* AgIn<sub>2</sub>PSe<sub>2</sub> (I-4m2): DFT-r2SCAN EPC constant λ at a p-type doping level of 0.1 holes/atom (r2SCAN) 0.29, r2SCAN logarithmically averaged phonon energy ħω_log at a doping of 0.1 holes per atom 8.8 meV, anisotropic T<sub>c</sub> at a doping of 0.1 holes per atom (r2SCAN) 0.0 K, superconducting critical temperature T<sub>c</sub> at a hole concentration of 0.1 per atom in r2SCAN 0.0 K
* silver zinc indium telluride (AgZnInTe<sub>3</sub>) (Cm): DFT-r2SCAN EPC constant λ at a p-type doping level of 0.1 holes/atom (r2SCAN) 0.22, r2SCAN logarithmically averaged phonon energy ħω_log at a doping of 0.1 holes per atom 6.0 meV, anisotropic T<sub>c</sub> at a doping of 0.1 holes per atom (r2SCAN) 0.0 K, superconducting critical temperature T<sub>c</sub> at a hole concentration of 0.1 per atom in r2SCAN 0.0 K
* Hg4BeS5 (I-4): DFT-r2SCAN EPC constant λ at a p-type doping level of 0.1 holes/atom (r2SCAN) 0.32, r2SCAN logarithmically averaged phonon energy ħω_log at a doping of 0.1 holes per atom 9.3 meV, anisotropic T<sub>c</sub> at a doping of 0.1 holes per atom (r2SCAN) 0.0 K, superconducting critical temperature T<sub>c</sub> at a hole concentration of 0.1 per atom in r2SCAN 0.0 K
* MgCdSi<sub>2</sub>P<sub>4</sub> (I-4): DFT-r2SCAN EPC constant λ at a p-type doping level of 0.1 holes/atom (r2SCAN) 0.58, r2SCAN logarithmically averaged phonon energy ħω_log at a doping of 0.1 holes per atom 18.7 meV, anisotropic T<sub>c</sub> at a doping of 0.1 holes per atom (r2SCAN) 4.0 K, superconducting critical temperature T<sub>c</sub> at a hole concentration of 0.1 per atom in r2SCAN 3.7 K
* sodium cadmium indium telluride (NaCd<sub>2</sub>InTe<sub>4</sub>) (I-42m): DFT-r2SCAN EPC constant λ at a p-type doping level of 0.1 holes/atom (r2SCAN) 0.58, r2SCAN logarithmically averaged phonon energy ħω_log at a doping of 0.1 holes per atom 3.9 meV
* ordered InTe<sub>0.5</sub>Se<sub>0.5</sub> (P-6m2): DFT-r2SCAN EPC constant λ at a p-type doping level of 0.1 holes/atom (r2SCAN) 0.69, r2SCAN logarithmically averaged phonon energy ħω_log at a doping of 0.1 holes per atom 4.0 meV, anisotropic T<sub>c</sub> at a doping of 0.1 holes per atom (r2SCAN) 1.5 K, superconducting critical temperature T<sub>c</sub> at a hole concentration of 0.1 per atom in r2SCAN 1.3 K
* Ag<sub>2</sub>CdSnTe<sub>3</sub>S (Cm): DFT-r2SCAN EPC constant λ at a p-type doping level of 0.1 holes/atom (r2SCAN) 0.28, r2SCAN logarithmically averaged phonon energy ħω_log at a doping of 0.1 holes per atom 6.4 meV, anisotropic T<sub>c</sub> at a doping of 0.1 holes per atom (r2SCAN) 0.0 K, superconducting critical temperature T<sub>c</sub> at a hole concentration of 0.1 per atom in r2SCAN 0.0 K
* In7AlAs8 (F-43m): DFT-r2SCAN EPC constant λ at a p-type doping level of 0.1 holes/atom (r2SCAN) 0.29, r2SCAN logarithmically averaged phonon energy ħω_log at a doping of 0.1 holes per atom 11.1 meV, anisotropic T<sub>c</sub> at a doping of 0.1 holes per atom (r2SCAN) 0.0 K, superconducting critical temperature T<sub>c</sub> at a hole concentration of 0.1 per atom in r2SCAN 0.0 K
* Zn3Te2Se (Cc): DFT-r2SCAN EPC constant λ at a p-type doping level of 0.1 holes/atom (r2SCAN) 0.31, r2SCAN logarithmically averaged phonon energy ħω_log at a doping of 0.1 holes per atom 9.8 meV, anisotropic T<sub>c</sub> at a doping of 0.1 holes per atom (r2SCAN) 0.0 K, superconducting critical temperature T<sub>c</sub> at a hole concentration of 0.1 per atom in r2SCAN 0.0 K
* Cu2GaAlSe4 (I-4): DFT-r2SCAN EPC constant λ at a p-type doping level of 0.1 holes/atom (r2SCAN) 0.23, r2SCAN logarithmically averaged phonon energy ħω_log at a doping of 0.1 holes per atom 11.7 meV, anisotropic T<sub>c</sub> at a doping of 0.1 holes per atom (r2SCAN) 0.0 K, superconducting critical temperature T<sub>c</sub> at a hole concentration of 0.1 per atom in r2SCAN 0.0 K
* CdSiAsP (I212121): DFT-r2SCAN EPC constant λ at a p-type doping level of 0.1 holes/atom (r2SCAN) 0.54, r2SCAN logarithmically averaged phonon energy ħω_log at a doping of 0.1 holes per atom 14.8 meV, anisotropic T<sub>c</sub> at a doping of 0.1 holes per atom (r2SCAN) 2.7 K, superconducting critical temperature T<sub>c</sub> at a hole concentration of 0.1 per atom in r2SCAN 2.3 K
* kesterite Cu<sub>2</sub>BeSnSe<sub>4</sub>: DFT-r2SCAN EPC constant λ at a p-type doping level of 0.1 holes/atom (r2SCAN) 0.27, r2SCAN logarithmically averaged phonon energy ħω_log at a doping of 0.1 holes per atom 13.2 meV, anisotropic T<sub>c</sub> at a doping of 0.1 holes per atom (r2SCAN) 0.0 K, superconducting critical temperature T<sub>c</sub> at a hole concentration of 0.1 per atom in r2SCAN 0.0 K